We ran PBEsol on HSE06 geometries on an interstitial hydrogen atom complexed with strontium substituting for hafnium in ordered Hf₀.₅Zr₀.₅O₂ (space group Pc, No. 7) (polar orthorhombic phase, Hf and Zr in alternate (001) planes, charge 0, spin 1/2, about C1 symmetry, nucleus: Zr with 7 O at 2.02 to 2.31 Å, 2.1 Å from the atom with the most spin) (remark: this charge is never the stable one; the isotropic part lacks core polarization) and found that its b(⁹¹Zr) (axial hf coupling, A∥ = a + 2b) is 0.67 MHz.

When strontium substituting for zirconium complexed with carbon substituting for oxygen in monoclinic ZrO₂ (space group P2₁/c, No. 14) (charge +1, spin 1/2, on the O site with 3 Zr at a mean 2.09 Å, about C1 symmetry, nucleus: Zr with 7 O at 2.02 to 2.42 Å and 1 C at 2.77 Å, 2.77 Å from the atom with the most spin) is calculated with r²SCAN on HSE06 geometries (remark: this charge is never the stable one; the isotropic part lacks core polarization; in a test radical the isotropic part was over 25% off the all-electron value), the b(⁹¹Zr) (axial hf coupling, A∥ = a + 2b) is -1.59 MHz.